First-principles data

Within r2SCAN+rVV10, the etch step (*Si)2(*SiH)SiH + H2O2(g) → (*Si)2SiH(OH) + *SiH(OH) (H2O2 breaking the Si-Si dimer bond) on Si(100)-(2×1), with one H on each dimer atom (1.18 nm² cell) (remark: this method missed its lab check on barriers; a higher saddle may lie on the way; a lower path may exist; other bonds change too; the etchant has already bound at the start; the saddle covers only part of the step; the saddle may be that of another motion) is found to have a backward reaction barrier of 5.67 eV.

Within HSE06-D3(BJ)//r2SCAN+rVV10, the etch step (*O)3Si(OH) + HF(g) + NH3(g) → (*O)2SiF(OH) + *OH + NH3(g) (HF breaking the Si-O back bond, with NH3 as the proton's relay) on a-SiO2, surface OH number density = 4.1 per nm² (initial d(Si–O) = 1.60, 1.63, 1.64, 1.64 Å at one Si site, 1.45 nm² supercell) (remark: r2SCAN+rVV10 missed its lab check on barriers; a higher saddle may lie on the way; one patch of a glass that a learned potential made; one site of one small amorphous model; the saddle covers only a later part of the step; the saddle covers only part of the step; the surface is metastable, as it has a lower form) is found to have a reverse activation energy from the adsorbed products of 0.58 eV.